First-principles data

ZB InP, V_P-H_i pair, charge +2, C3v symmetry, local vibrational mode: the highest of 2, mainly a stretch of In-H; PBEsol at r2SCAN's lattice; harmonic vibrational frequency (64-site supercell, single k-point): 1306 cm-1
zinc-blende GaAs, O_As-Zn_Ga pair, charge 0, C3v symmetry, local vibrational mode: the 2nd highest of 2; HSE06 at r2SCAN's lattice (remark: may lie within the host's longitudinal optical band); harmonic vibrational frequency (64-site supercell, single k-point): 293 cm-1
a-SiO2 terminated by OH at an areal density of 4.1 nm⁻², band of the O-H stretch of OH bonded to Si (2 modes per cell) at the reacting site after the step O-H* + O-Ru(C5H5)* → (O)2Ru* + CpH (earlier: RuCp2 binds at O-H and loses Cp as CpH), supercell cross-section 1.5 nm²; PBEsol (remark: such values missed their lab check in r2SCAN+rVV10; one small patch, and a learned potential made the glass; the product may have lower forms); intensity-weighted band centre (harmonic): 3742 cm-1
pristine Ru(0001) slab, band of the wag of H bonded to B and Ru (the lower in wavenumber of 2 such; one mode per cell) at the reacting site after the step BH3 → BH2* + H*, supercell cross-section 1.0 nm²; PBEsol (remark: such values missed their lab check in r2SCAN+rVV10; the product may have lower forms); ω_harm: 492 cm-1
unpassivated Ge(100) reconstructed into asymmetric dimers with p(2×2) periodicity, band of the rock of CH2 bonded to C and N (mixed with the rock of CH3 bonded to C; N-C stretch of CH3 bonded to N; the higher in wavenumber of 2 such; one mode per cell) at the reacting site after the step Hf(NEtMe)4 → Hf(NEtMe)3* + NEtMe*, supercell cross-section 1.3 nm²; r2SCAN+rVV10 (remark: the product may have lower forms); ω_harm: 1156 cm-1
pristine Ir(111) slab, band of the C-H stretch of CH bonded to two C and Ru (the higher in wavenumber of 2 such; 6 modes per cell) at the reacting site after the step Ru(EtCp)2 → C14H17Ru* + H* (Ru(EtCp)2 dissociates at a C-H bond of an ethyl's CH3), supercell cross-section 1.0 nm²; r2SCAN+rVV10 (remark: such values missed their lab check in r2SCAN+rVV10; the product may have lower forms); intensity-weighted band centre (harmonic): 3224 cm-1; band position with Morse anharmonic correction: 3098 cm-1; harmonic frequency with H replaced by D: 2395 cm-1
wurtzite GaN (space group P63mc), Fe on Ga's site next to interstitial Be, charge 0, Cs symmetry, local vibrational mode: the 3rd highest of 4 found about its light atoms, in a phonon gap; PBEsol at r2SCAN's lattice (remark: its lab check passed, but had no case like this); harmonic vibrational wavenumber: 403 cm-1
hydroxylated MgO(111) at a bridging-OH coverage of 13.1 per nm², band of the bend of OH bonded to three Mg (the highest in wavenumber of 4 such; one mode per cell) at the reacting site after the step O-H* + Hf(NMe2)4 → O-Hf(NMe2)3* + HNMe2, supercell cross-section 0.9 nm²; PBEsol (remark: such values missed their lab check in r2SCAN+rVV10; the product may have lower forms); ω_harm: 929 cm-1
hexagonal La2O3 (space group P-3m1), interstitial H next to interstitial O, charge -1, at a 6-fold site of O, C2h symmetry, local vibrational mode: the 2nd highest of 5, an asymmetric O-H-O stretch; HSE06 at r2SCAN's lattice (remark: the structure may be metastable in r2SCAN); harmonic vibrational frequency (70-site supercell, single k-point): 1289 cm-1
pristine Mo(110) slab, band of the Mo-F stretch of F bonded to Mo and W (4 modes per cell) at the reacting site before the step WF5* → WF4* + F* (earlier: WF6 dissociates at its bond to F), supercell cross-section 1.1 nm²; rev-vdW-DF2 (remark: such values missed their lab check in r2SCAN+rVV10); intensity-weighted band centre (harmonic): 337 cm-1
AlN(10-10) passivated with one NH2 group on every outermost Al and one H atom on every outermost N, band of the N-H stretch of weakly hydrogen-bonded NH bonded to Al and Hf (one mode per cell) at the reacting site after the step N-H* + Hf(NEtMe)4 → N-Hf(NEtMe)3* + HNEtMe, supercell cross-section 0.9 nm²; rev-vdW-DF2 (remark: the product may have lower forms); ω_harm: 3294 cm-1
HfO2 (space group Pca21), Y on Hf's site next to interstitial H, charge 0, C1 symmetry, local vibrational mode: the highest of 2, mainly a stretch of O-H; RPBE at r2SCAN's lattice; harmonic vibrational wavenumber: 3497 cm-1
HfZrO4 (space group Pc), Mg_Hf-N_O pair, polar orthorhombic phase, Hf and Zr in alternate (001) planes, charge +2, at a 3-fold site of O, C1 symmetry, local vibrational mode: the 2nd highest of 2, an asymmetric O-N-O stretch; HSE06 at r2SCAN's lattice (remark: its lab check passed, but had no case like this); harmonic vibrational wavenumber: 1029 cm-1
amorphous InGaZnO4 with 6.9 OH per nm², band of the Ga-O stretch of O bonded to Ga, In and Zn (mixed with the Zn-O stretch of O bonded to two Ga and two Zn; one mode per cell) at the reacting site before the step O-H* + O-ZnEt* → (O)2Zn* + C2H6 (earlier: ZnEt2 binds at O-H and loses Et as C2H6), 1.2 nm² cell; r2SCAN+rVV10 (remark: such values missed their lab check in r2SCAN+rVV10; one small patch, and a learned potential made the glass; less sure, as it couples to atoms that were held); ω_harm: 523 cm-1; harmonic frequency with H replaced by D: 530 cm-1
rhombohedral LaAlO3 (space group R-3c), N on O's site next to a vacancy of O, charge +3, C1 symmetry, local vibrational mode: the only one found about its light atoms, mainly a stretch of Al-N; RPBE at r2SCAN's lattice (remark: its lab check passed, but had no case like this; may lie within the host's longitudinal optical band); harmonic vibrational wavenumber: 789 cm-1
zinc-blende SiGe, B_Ge-V_Si pair, an ordered alloy, charge -1, C3v symmetry, local vibrational mode: the highest of 3, 2-fold degenerate; RPBE at r2SCAN's lattice (remark: the ground state's spin is unsure; another spin is lower in r2SCAN); harmonic vibrational frequency (64-site supercell, single k-point): 693 cm-1
Si(100)-(2×1), with one OH and one H on each dimer, and every OH on the same side of the row, band of the Si-O stretch of OH bonded to Hf and Si (one mode per cell) at the reacting site before the step O-H* + O-HfCl3* → (O)2HfCl2* + HCl (earlier: HfCl4 binds at O-H and loses Cl as HCl), 1.2 nm² cell; rev-vdW-DF2; ω_harm: 688 cm-1
cubic Y2O3 (space group Ia-3), Ge on Y's site next to Si on Y's site, charge 0, C1 symmetry, local vibrational mode: the 3rd highest of 4, mainly a stretch of O-Si; HSE06 at r2SCAN's lattice (remark: its lab check passed, but had no case like this); harmonic vibrational wavenumber: 770 cm-1
β-Si3N4(0001) with NH2 and NH coverages of 6.0 and 6.0 nm⁻², band of the N-H stretch of NH bonded to two Si (one mode per cell) at the reacting site after the step N-H* + HfBr4 → N-HfBr3* + HBr, supercell cross-section 1.5 nm²; PBEsol (remark: such values missed their lab check in r2SCAN+rVV10; the product may have lower forms); ω_harm: 3416 cm-1
2H-MoS2, C_S-V_S pair, 2H polytype, at the measured lattice, charge 0, C3v symmetry, local vibrational mode: the highest of 2, 2-fold degenerate; HSE06; harmonic vibrational wavenumber: 749 cm-1
β-Ga2O3 (space group C2/m), Be on Ga's site next to a vacancy of O, charge +1, at a 4-fold site of Ga and a 3-fold site of O, Cs symmetry, local vibrational mode: the highest of 2; HSE06 at r2SCAN's lattice (remark: its lab check passed, but had no case like this); harmonic vibrational wavenumber: 942 cm-1
3C-SiC (space group F-43m), interstitial C, 3C polytype, charge 0, D2d symmetry, local vibrational mode: the highest of 2, mainly a stretch of C-C; RPBE at r2SCAN's lattice (remark: the ground state's spin is unsure); harmonic vibrational wavenumber: 1410 cm-1
cubic BAs, C_As-Si_B pair, charge 0, C3v symmetry, local vibrational mode: the highest of 9; r²SCAN; harmonic vibrational wavenumber: 797 cm-1; harmonic vibrational frequency (64-site supercell, single k-point): 768 cm-1; harmonic LVM frequency (defect carbon as ¹³C instead of ¹²C): 776 cm-1; ω_harm (defect ²⁸Si → ³⁰Si): 795 cm-1
m-ZrO2, Hf_Zr-N_O pair, charge +4, at a 3-fold site of O, C1 symmetry, local vibrational mode: the highest of 2; HSE06 at r2SCAN's lattice (remark: its lab check passed, but had no case like this); harmonic vibrational wavenumber: 1190 cm-1